DFT results

Within SevenNet-0 (machine-learned potential), the BaCo2Ge2(100) surface (I4/mmm) (5.9 Å slab) is found to have a surface energy of 0.7 J/m2.
Within PBEsol, the Au5Sn4(001) surface (I4/m) (6.1 Å slab) (remark: doubtful: the k-mesh, or the interpolation on it, may be too coarse) is found to have a work function of 4.6 eV.
Within Stillinger-Weber (force field), HgZnS2 (I-42d) is found to have a shear modulus (Hill average) of 23.06 GPa, a Young's modulus (Hill average) of 62.74 GPa, an elastic constant C11 of 101.8 GPa, an elastic constant C12 of 63.19 GPa, an elastic constant C13 of 61.97 GPa and an elastic constant C33 of 95.86 GPa.
Within sX-LDA, the InAlBi2(110) surface (I-42d) (9.3 Å slab) is found to have an ionization energy of 4.5 eV.
Substitutional As on the Ge site (6-fold site) in U3Cu4Ge4 (C2/m) (site fraction 1/12) was studied in PBEsol, where its lattice constant a equals 7.717 Å, its lattice constant b equals 13.54 Å, its lattice constant c equals 4.292 Å, its mean distance from the doped site to its 6 nearest neighbours equals 2.566 Å and its change in volume per atom equals 0.166 %.
A neutral Hf vacancy (site 1 of 2) in BaHf4S8 (R-3m) (relative to the pure elements, supercell of 26 atoms) was studied in MACE-MPA-0 (machine-learned potential), where its defect formation energy equals 5.0 eV.
Within LAK, the (100) surface of Mg2ZnN2 (I4/mmm) (9.4 Å film) (remark: doubtful: it includes the strain energy of another functional's geometry) is found to have a surface energy of 1.6 J/m2.
Within HSE06, BaGe3 (I4/mmm) is found to have an energy of formation of -0.3 eV/atom.
Co2PdNi (I-4m2) was studied in PET-OMat-S (machine-learned potential), where its shear modulus (Hill average) equals 78.27 GPa, its Young's modulus (Hill average) equals 202.3 GPa, its elastic constant C11 equals 217.1 GPa, its elastic constant C12 equals 126.5 GPa, its elastic constant C13 equals 135.4 GPa and its elastic constant C33 equals 234.3 GPa.
MgSnAt4 (C2/m) was studied in HSE06+D3, where its mean spacing of the layers equals 7.264 Å.
kesterite Cu2ZnGeSe4 was studied in PET-MAD-S 1.6 (machine-learned potential), where its bulk modulus equals 62 GPa.
MgNiAu6 (P4/mmm) was studied in r2SCAN, where its lattice constant a equals 5.728 Å and its lattice constant c equals 4.024 Å.
Within vdW-DF2, Mg6W3O14N (P1) (pair in the far arrangement) is found to have a net spin moment of the cell of 2 μB and a largest spin moment on one atom of 0.507 μB.
Within HSE06, the (100) surface of Fe3Al (I4/mmm) (10.0 Å film) is found to have a largest spin moment on one atom of 3.176 μB.
Si substituting for P (next to 3 Al and 1 In) in InAl3P2As2 (P1) (1 in 12) was studied in r2SCAN, where its substitution energy equals 2.4 eV.
Within HSE06, the SnGeSi4(100) surface (I-4m2) (6.0-Å-thick slab passivated with hydrogen) is found to have an electron affinity of 3.2 eV.
Within LDA, substitutional Ti on the Sc site (site 2 of 2) in YSc2GaN4 (Pm) (site fraction 1/8) (remark: doubtful: it includes the strain energy of another functional's geometry) is found to have a substitution energy of 0.9 eV.
Within HSE12, tetragonal FeSi2 is found to have a density of states within about 0.4 eV of the Fermi level of 0.247 states/eV per atom.
The neutral F interstitial in IrIn2O6 (Pnnm) (36-atom host supercell) was studied in r2SCAN, where its largest shift of a host atom equals 2.421 Å.
Within PBEsol, a neutral Ba interstitial in Ba4As (I4/m) (25-atom cell, Ba-rich) is found to have a defect formation energy of 1.3 eV.
Within HSE06, the K2Li2ThS4(010) surface (C2/m) (6.2 Å slab) is found to have a calculated band gap of 2.3 eV.
Within r2SCAN, substitutional Mg on the Ti site (site 2 of 4) in Ti7CuAl6 (P2/m) (site fraction 1/14) is found to have a lattice constant a of 6.890 Å, a lattice constant b of 2.823 Å, a lattice constant c of 11.62 Å, a mean distance from the doped site to its 12 nearest neighbours of 2.853 Å and a change in volume per atom of 0.712 %.
A neutral Ge vacancy in BaZn2AlGe (I4mm) (25-atom cell, from the pure elements) was studied in r2SCAN+SOC (remark: doubtful), where its defect formation energy equals 1.8 eV.
Within evGW0@r2SCAN, substitutional Sb on the As site (site 2 of 5) in BeAs2 (C2/c) (site fraction 1/16) is found to have a calculated widest gap near the Fermi level of 0.999 eV and a calculated gap between filled and empty levels of 0.999 eV.